[HSE06+D3(BJ)] HfAt4 [P-1], Bi at the Hf position, 1 in 6: computed largest spacing between adjacent energy levels near the Fermi level = 2.284 eV, computed occupied-unoccupied gap = 0.000 eV
[HSE] H4MnPO5F [P-1]: computed largest spacing between adjacent energy levels near the Fermi level = 5.102 eV, computed occupied-unoccupied gap = 5.102 eV, max. atomic spin moment m_s = 4.627 Bohr magnetons